Simulation summary

gas-phase ion-pair formation e⁻ + In(CH2SiMe3)Cl2 → InCl2⁻ + CH2SiMe3⁺ (rearranged) + e⁻
functional: r²SCAN-D4//ωB97X-D3(BJ)
remark: not checked against measurements
0 K thermochemical limit for the reaction: 5.86 eV

gas-phase dissociative ionization e⁻ + Nb(NtBu)Cl3 → NbCl3⁺ + NtBu + 2 e⁻
functional: B2GP-PLYP-D3(BJ)//ωB97X-D3(BJ)
remark: not checked against measurements
0 K thermochemical limit for the reaction: 14.04 eV

dissociative electron ionisation of an isolated MoH2 molecule into MoH⁺, atomic hydrogen and 2 outgoing electrons
functional: B2GP-PLYP-D3(BJ)//ωB97X-D3(BJ)
remark: not checked against measurements
0 K thermochemical limit for the reaction: 9.90 eV

formation of the MoBr4⁺/Br⁻ ion pair in electron collisions with free MoBr5 molecules
functional: PBE0-D3(BJ)//ωB97X-D3(BJ)
remark: not checked against measurements
0 K thermochemical limit for the reaction: 6.40 eV

the gas-phase dissociative ionization e⁻ + PBr3 → PBr2⁺ + Br + 2 e⁻
functional: PBE0-D3(BJ)//ωB97X-D3(BJ)
remark: not checked against measurements
0 K thermochemical limit for the reaction: 11.06 eV

gas-phase dissociative ionization e⁻ + GaMeI2 → GaI2⁺ + CH3 + 2 e⁻
functional: B2GP-PLYP-D3(BJ)//ωB97X-D3(BJ)
remark: not checked against measurements
0 K thermochemical limit for the reaction: 10.23 eV

gas-phase ion-pair formation e⁻ + ZnEtF → ZnEt⁺ + F⁻ + e⁻
functional: CCSD(T)//ωB97X-D3(BJ)
remark: not checked against measurements
0 K thermochemical limit for the reaction: 9.20 eV

the gas-phase dissociative electron attachment e⁻ + AlCl2(NH2) → AlCl(NH2)⁻ + Cl
functional: ωB97M-V//ωB97X-D3(BJ)
remark: not checked against measurements
0 K thermochemical limit for the reaction: 3.39 eV

gas-phase dissociative ionization e⁻ + n-C6H14 → nBu⁺ (rearranged) + C2H5 + 2 e⁻, parent molecule: hexane
functional: B2GP-PLYP-D3(BJ)//ωB97X-D3(BJ)
remark: this method's mean absolute error is over its lab check's limit
0 K thermochemical limit for the reaction: 10.66 eV

gas-phase ion-pair formation e⁻ + Ir(EtCp) → Ir⁻ + EtCp⁺ + e⁻
functional: ωB97M-V//ωB97X-D3(BJ)
remark: not checked against measurements; a ground state's spin is unsure
0 K thermochemical limit for the reaction: 9.43 eV

the gas-phase dissociative electron attachment e⁻ + Ta(NtBu)Br → TaBr⁻ + NtBu
functional: ωB97M-V//ωB97X-D3(BJ)
remark: not checked against measurements; a ground state's spin is unsure; spin-contaminated
0 K thermochemical limit for the reaction: 4.54 eV

gas-phase dissociative electron attachment e⁻ + SiCpH → SiH + Cp⁻
functional: B2GP-PLYP-D3(BJ)//ωB97X-D3(BJ)
remark: not checked against measurements
0 K thermochemical limit for the reaction: 1.29 eV

gas-phase dissociative electron attachment e⁻ + TiCpF3 → TiCpF2 + F⁻
functional: ωB97M-V//ωB97X-D3(BJ)
remark: not checked against measurements
0 K thermochemical limit for the reaction: 1.83 eV

gas-phase dissociative electron attachment e⁻ + MoCpH(CO) → MoH(CO) + Cp⁻
functional: PBE0-D3(BJ)//ωB97X-D3(BJ)
remark: not checked against measurements
0 K thermochemical limit for the reaction: 2.16 eV

dissociative attachment of a free electron to IrCl(CO) (gas phase, products Ir(CO)⁻ and Cl)
functional: ωB97M-V//ωB97X-D3(BJ)
remark: not checked against measurements; unsure, as CCSD(T) disagrees; includes a large, rough spin-orbit shift
0 K thermochemical limit for the reaction: 2.61 eV

gas-phase dissociative electron attachment e⁻ + GeCl2(NMe2) → GeCl(NMe2)⁻ + Cl
functional: ωB97M-V//ωB97X-D3(BJ)
remark: not checked against measurements
0 K thermochemical limit for the reaction: 1.40 eV